{"compound": "ordered BaW0.5Mo0.5O4", "space_group": "I-4", "method": "r²SCAN", "energy separation between the two highest valence bands [eV]": 0.00}
{"compound": "CsTlPdF6", "space_group": "Imma", "method": "r²SCAN", "N(E_F) including spin-orbit coupling [per eV per atom]": 0.18}